DFT results

* Cs<sub>2</sub>HgO<sub>2</sub> (110) surface (I4/mmm, tetragonal), t<sub>film</sub> = 9.6 Å: DFT (LDA) (remark: doubtful: it includes the strain energy of another functional's geometry) surface energy γ 0.23 J m-2
* CdI2-type HfS<sub>2</sub>, atomically thin sheet, 4 ML: DFT (LDA) electron affinity 5.53 eV
* Ta (110) surface (Im-3m, cubic), t<sub>film</sub> = 7.0 Å: DFT (LDA) density of states within about 0.2 eV of the Fermi energy 1.257 states/eV per atom
* YP (001) surface (Fm-3m, cubic), t<sub>film</sub> = 11.2 Å: DFT-PBEsol density of states within about 0.2 eV of the Fermi energy 0.090 states/eV per atom
* ordered Bi<sub>2</sub>S<sub>1.5</sub>Se<sub>1.5</sub>, atomically thin sheet: r2SCAN+rVV10 (remark: doubtful: it includes the strain energy of another functional's geometry) E<sub>form</sub> -0.38 eV per atom
* rutile GeO<sub>2</sub> (100) surface, t<sub>film</sub> = 8.9 Å: DFT-HSE06 calculated direct band gap 3.985 eV; vs expt.: bulk GeO2 (rutile, P42/mnm): band gap = 4.6 eV
* Sn<sub>3</sub>GeSi<sub>2</sub>N<sub>8</sub> (Pm, monoclinic), neutral Vac<sub>Si</sub> defect (site 2 of 2), 28 atoms/cell: DFT-PBE (remark: doubtful) cell spin magnetic moment 4 Bohr magnetons, largest on-site spin moment 0.621 Bohr magnetons
* antimonselite (Sb<sub>2</sub>Se<sub>3</sub>), atomically thin sheet, 2 ML: optB88-vdW electron effective mass 0.19 m₀
* rhombohedral WS<sub>2</sub>, atomically thin sheet, 4 ML: PBE+D3(BJ) electron effective mass 0.62 m₀
* alpha-ZnP<sub>2</sub> (001) surface, t<sub>film</sub> = 13.8 Å: DFT-PBE valence band maximum below the vacuum level 4.97 eV
* YSc<sub>2</sub>Al<sub>2</sub>N<sub>5</sub> (C2/m, monoclinic): WC calculated E<sub>gap</sub> 0.57 eV
* ordered Si<sub>0.5</sub>Ge<sub>0.5</sub> (Cm, monoclinic), As<sub>Ge</sub> defect (next to 3 Ge and 1 Si), -1% (10-10) biaxial strain ({211} of the parent cubic lattice), 16.7% As-doped: DFT-PBE calculated occupied-unoccupied gap 0.000 eV